Calculated properties

| Compound | Symmetry | Case | Theory | Remark | Result |
|---|---|---|---|---|---|
| rhombohedral PtTe | R-3m | vanadium replacing Pt, 1-in-14 replacement | r2SCAN+rVV10 | - | substitution energy 0.46 eV |
| In5GaN4As2 | P1 | P substituting for As (next to 1 Ga and 3 In), 1 in 4 | DFT-PBEsol | - | DOS near E_F (about ±0.4 eV) 0.071 states/eV per atom |
| triclinic YMgZn11 | P1 | distant dopant pair | DFT-HSE06 | doubtful: it includes the strain energy of another functional's geometry | E(pair) − E(isolated defects) -0.016 eV |
| Sc4GaN5 | Immm | (001) surface, 7.8 Å film | DFT-HSE06 | - | surface energy per unit area 3.24 J/m^2 |
| In2SeS | Imm2 | sheet, 1 layer | HSE06+D3(BJ) | doubtful: it includes the strain energy of another functional's geometry | E_form -0.56 eV atom⁻¹ |
| tetragonal Hf3Zr2C5 | I4/mmm | neutral H interstitial defect (H_i), cell size N_atoms = 50 | DFT-r2SCAN | - | max. displacement of host atoms 0.093 Å |
| SnZnGe2O6 | C2/c | (010) surface, 10.2 Å film | rev-vdW-DF2 | - | calculated smallest direct gap 2.196 eV |
| hexagonal Zr3CN2 | P-6m2 | Si replacing C (SiC), 1-in-6 replacement | DFT-PBEsol | - | substitution energy 2.77 eV |
| rhombohedral BaBiO3 | R3 | - | DD-r2SCANH | - | calculated largest E_g near the Fermi energy 3.460 eV; calculated energy gap between occupied and unoccupied states 3.460 eV |
| monoclinic Rb2CaBr4 | C2/m | S replacing Br (SBr) (next to 2 Ca), 1-in-20 replacement | r2SCAN+D3(BJ)-ATM | - | calculated largest E_g near the Fermi energy 3.184 eV; calculated energy gap between occupied and unoccupied states 1.419 eV |
| HfNb2VC4 | I4/mmm | - | r2SCAN+D3(BJ)-ATM+SOC | - | DOS near E_F (about ±0.4 eV) 0.404 states/eV per atom |
| tetragonal Ti3VC2N2 | P4/mmm | - | r2SCAN+SOC | - | DOS near E_F (about ±0.4 eV) 0.430 states/eV per atom |
| trigonal Pt4Cu3AgBi8 | P-3m1 | - | DFT-r2SCAN | - | E_form -0.12 eV atom⁻¹ |
| triclinic V2SeS3N6Cl4 | P1 | - | PET-OMat-S+D3(BJ) (machine-learned potential) | - | G_VRH 7.24 GPa; VRH-averaged elastic modulus E 18.28 GPa; highest Γ-point phonon frequency of the simulation cell 991.1 cm-1; ΔE_mix vs. P-1 VS2N3Cl2 and P-1 VSe2N3Cl2 -2.243 meV per atom; Poisson's ratio (Voigt–Reuss–Hill average) 0.262 |
| monoclinic Cd3HgZn4S8 | Pm | Li replacing Zn (LiZn) (site 1 of 4), 1-in-8 replacement | vdW-DF-cx | doubtful: it includes the strain energy of another functional's geometry | substitution energy 0.18 eV |
| hexagonal LaPdGa | P-6m2 | In replacing Ga (InGa), 1-in-12 replacement | DFT-r2SCAN | - | lattice constant a 4.494 Å; cell length c 3.983 Å; average bond length at the dopant site (3 nearest neighbors) 2.719 Å; relative change in volume per atom 0.807 % |